Simulation summary

Within HSE06 on r2SCAN geometries, an O atom (bonded to 1 In, 2 Ga and 1 Zn; 3.41 Å from the defect) at an O vacancy (charge +2; the missing O was bonded to 3 In and 1 Zn; nearest metals In at 2.2 Å, In at 2.3 Å, In at 2.6 Å, Zn at 2.7 Å and Ga at 3.1 Å) in a-InGaZnO4 (cooling rate 3 K/ps) (remark: such values missed their lab check; a learned potential made the glass; the sign means little, as η is near 1) is found to have a quadrupole coupling C_Q of ¹⁷O of 2.24 MHz.

the elementary step NHN* + * → NH* + N* on Mo(110) was studied in r2SCAN+rVV10//rev-vdW-DF2 (remark: the same calculation in rev-vdW-DF2 missed its lab check), where its activation barrier from the adsorbed reactant equals 0.36 eV.

The full 60° dislocation in BAs (F-43m, no. 216) (Burgers vector 1/2⟨110⟩, line along ⟨110⟩, glide plane (111), core structure: glide set, with a 5/7 ring and a single period, dipole array with cores 17 Å apart) was studied in r²SCAN (remark: not checked against measurements), where its prelogarithmic elastic factor equals 0.859 eV/Å and its excess volume per unit length (mean of the As and B cores) equals 2.4 Å³/Å.

Within PBEsol, Sn-substituted anatase TiO2 (1 Sn on Ti sites per 8 formula units) ((001) film at 0% biaxial strain, space group P-42m, the ideal anatase cell's axes a ≤ b) (remark: not checked against measurements) is found to have a lattice constant a of 3.787 Å, a lattice constant b of 3.787 Å, a lattice constant c of 9.752 Å and a volume per formula unit of 34.97 Å³.

An ordered monolayer of the thiol C11H24S (R-SH → RS* + H*, R = undecyl, H* on a surface anion) on bare (001)-oriented monoclinic WO3 surface (1.84 molecules per nm², 1 per cell) was studied in BEEF-vdW on rev-vdW-DF2 geometries (remark: not checked against measurements; protons moved, so the layer isn't quite the equation's product), where its reaction energy per molecule (from the uncoated surface and the gas, negative if favourable) equals -1.21 eV.

Within optB88-vdW//rev-vdW-DF2, CNH2* dissociation to CNH* + H* on the Ti5Si3(0001) surface exposing both Si and Ti (remark: not checked against measurements; the program warned about an electronic state) is found to have a reaction energy (each species adsorbed separately) of -1.40 eV.

Within RPBE-D3//r2SCAN+rVV10, SiHCl3 adsorbed on bare α-quartz SiO2(0001), closed by siloxane bridges (coverage 0.70 per nm², intact) (remark: not checked against measurements) is found to have an adsorption energy (negative if bound) of -0.34 eV.

Within r²SCAN, a N interstitial in 4H-SiC (P63mc, no. 186) (4H polytype, charge +1, C1 but nearly Cs symmetry, atom: the defect's N, with 1 C and 2 Si as neighbours) is found to have a single-atom (Einstein) wavenumber (stiffest axis, with all other atoms held) of 1055 cm-1, a single-atom (Einstein) wavenumber (middle axis, with all other atoms held) of 767 cm-1 and a single-atom (Einstein) wavenumber (softest axis, with all other atoms held) of 303 cm-1.

An O atom (bonded to C and Al, and to Ru of the surface) of intact adsorbed AlMe2(OiPr) on clean (0001) surface of ruthenium (coverage 0.99 per nm²) was studied in PBEsol ΔSCF on r2SCAN+rVV10 geometries (remark: its lab check passed, but had no case like this; at best metastable, as a reacted form is lower), where its core-level O 1s binding energy (from the Fermi level, calibrated to one measured line) equals 531.51 eV.

Within r2SCAN+rVV10, a free-standing cubic (P-43m) ZrO2(111) slab with 5 cation layers (at +3% biaxial strain, bare, held to its symmetry) (remark: not checked against measurements; keeps its phase only while its symmetry is held) is found to have a mean bond length of O bound to 2 cations (at the polarization's negative face) of 2.13 Å, a mean Bader charge of O bound to 2 cations (at the polarization's negative face) of -1.33 e, a mean bond length of O bound to 3 cations (at the polarization's negative face) of 2.28 Å, a mean Bader charge of O bound to 3 cations (at the polarization's negative face) of -1.37 e, a mean bond length of O bound to 4 cations (at the polarization's negative face) of 2.23 Å and a mean Bader charge of O bound to 4 cations (at the polarization's negative face) of -1.34 e.

The reaction [C5H7O2]* + WCl5 → Cl* + [C5H7O2]WCl4 at a full inhibitor layer of acetylacetone (enol) (bound by Hacac + NH2* → C5H7O2* + NH3; 3.4 per nm²), less one molecule per cell, on a-Si3N4 surface bearing 4.3 NH2 groups and 4.3 NH groups per nm² (1.16 nm² cell, gas at 10 Pa) was studied in transition-state theory on r2SCAN+rVV10 (remark: not checked against measurements; its edge-sharing tetrahedra may be unusually reactive; one patch of a glass that a learned potential made; the slab has a lower form; with estimated vibrations), where its log10 of the prefactor of the reaction from the adsorbed state in s⁻¹ (400 °C) equals 13.2 and its log10 of the rate constant of the reaction from the adsorbed state in s⁻¹ (400 °C) equals -13.6.

Within a mean-field microkinetic model on r2SCAN+rVV10//rev-vdW-DF2 (worse than guessing on published processes), thermal ALD of Rh on Rh(111) from [RhCl(PF3)2]2, then chd (doses: 10 Pa for 2 s then 100 Pa for 10 s, with 5 s purges, chd: 1,3-cyclohexadiene) (remark: this model missed its lab check; the slab's lower magnetic state isn't used; no growth of Rh; that may be false, as this functional puts deposition too far uphill; not yet steady) is found to have a net Rh growth per cycle (200 °C) of 0.071 atoms/nm².

the [1-10](112) symmetrical tilt boundary in rutile-type TiO2 was studied in HSE06 (remark: not checked against measurements; may depend on the cell's size; the cut leaves faces that lie above the crystal's plain ones), where its work of separation equals 2.19 J/m².

The reaction N-H* + HfCl4 → N-HfCl3* + HCl on AlN(0001), with NH2 on three in four of the top Al atoms and NH3 on the rest (1.00 nm² cell, gas at 10 Pa) was studied in transition-state theory on ωB97M-V//r2SCAN+rVV10 (remark: r2SCAN+rVV10 missed its lab check on sticking probabilities; the polar slab has an unscreened field), where its Arrhenius activation energy of the reaction from the adsorbed state (250 °C) equals 1.04 eV, its log10 of the rate constant of the reaction from the adsorbed state in s⁻¹ (250 °C) equals 3.3, its log10 of the reverse rate constant in s⁻¹ (250 °C) equals 4.8 and its log10 of the reaction probability per collision (250 °C) equals 0.0.

A Ga atom (bonded to 3 O at 1.83 to 1.98 Å and 1 N at 1.89 Å; bonded to the added N; 3.9 Å into the amorphous InGaZnO4 from the interface) at an O vacancy with added N (charge -1; 2.5 Å into the amorphous InGaZnO4 from the interface) in a stack of a-Al2O3 on a-InGaZnO4 was studied in PBEsol ΔSCF on HSE06 geometries (remark: atoms' shifts narrowly missed their lab check; one small model of the interface; includes a wider rearrangement of the stack), where its core-level Ga 2p binding-energy shift (relative to the mean line inside the amorphous InGaZnO4 without the defect) equals -0.42 eV, its initial-state part of the Ga 2p shift (relative to the mean line inside the amorphous InGaZnO4 without the defect) equals -0.22 eV and its final-state (screening) part of the Ga 2p shift (relative to the mean line inside the amorphous InGaZnO4 without the defect) equals -0.20 eV.

Within LAK with a full core hole on r2SCAN geometries, an O atom (of a hydroxyl; neighbours Zn at 2.14 Å (which has 5 O), In at 2.18 Å (6 O), In at 2.37 Å (6 O); H at 0.967 Å; 0.97 Å from the defect) at interstitial H (charge +1; as a hydroxyl; nearest metals Zn at 2.5 Å, Zn at 2.6 Å, In at 2.7 Å, In at 2.8 Å and Ga at 2.9 Å) in amorphous In-Ga-Zn oxide (In:Ga:Zn = 1:1:2) (1 eV broadening, energy scale calibrated to ZnO's measured peak) (remark: not checked against measurements; a learned potential made the glass; includes a lasting rearrangement of the glass) is found to have a peak cross-section of the O K-edge absorption (1st of 3 peaks) of 1.24 Mb, a peak cross-section of the O K-edge absorption (2nd of 3 peaks) of 0.86 Mb and a peak cross-section of the O K-edge absorption (3rd of 3 peaks) of 0.44 Mb.